Simulation summary

- tetragonal Mo5Si3 (I4/mcm), -0.5% biaxial strain in the (001) plane: DFT (PBE) computed energy gap 0.0 eV; vs observed: unstrained Mo5Si3 (I4/mcm): band gap = 0 eV (metallic, no gap)
- orthorhombic Ir1 Si2 Ti1 (Pmmm, #47): DFT (PBEsol) transverse elastic wave velocity in the polycrystal 1.981 km s⁻¹, Debye temperature (elastic) 281.2 K
- orthorhombic In3 Ni2 Pd1 (Cmmm, #65), +2% biaxial strain parallel to (001): WC volume 19 Å³ per atom
- AlTaO4 (P-4m2), on the lattice of ScTaO4: GW (G0W0@PBEsol) computed energy gap 4.3 eV